[r2SCAN] C4ScTi3 (No. 166): density = 4.58 g/cm³, cohesive energy = 6.87 eV/atom, states at Fermi level = 0.252 per eV per atom
[r2SCAN+rVV10] Bi2BrF5 (No. 6): density = 7.62 g/cm³, energy above competing phases = 67 meV/atom, cohesive energy = 3.67 eV/atom
[r2SCAN] BeFHO (No. 31): density = 2.39 g/cm³, cohesive energy = 4.86 eV/atom
[r2SCAN] BrN3Rb2 (No. 140): density = 3.36 g/cm³, energy above competing phases = 2 meV/atom, cohesive energy = 3.65 eV/atom
[PBEsol] BaZrCl6 (R-3): density = 3.05 g/cm³; vs lab value: BaZrCl6 (phase not stated): density = 3.15 g/cm³ (298 K)
[r2SCAN+rVV10] pirquitasite (Ag2S4SnZn) (No. 82): density = 4.85 g/cm³, energy above competing phases = 8 meV/atom, cohesive energy = 3.46 eV/atom; vs lab value: density = 4.822 g/cm³ (pirquitasite, calculated from X-ray cell, X-ray diffraction)
[vdW-DF-cx] HgRaSTe (No. 186): density = 6.76 g/cm³, energy above competing phases = 133 meV/atom
[r2SCAN] Li2CuN (P-3m1): density = 3.56 g/cm³, cohesive energy = 3.30 eV/atom, states at Fermi level = 0.051 per eV per atom